Q: What does RPBE at r2SCAN's lattice give for a complex of silicon on the zirconium site and magnesium on the zirconium site in baddeleyite (zirconia) (charge -2, C1 symmetry) (remark: the structure may be metastable in r2SCAN)?
A: The average distance between the defect Si atom and 3 neighboring O atoms is 1.654 angstrom.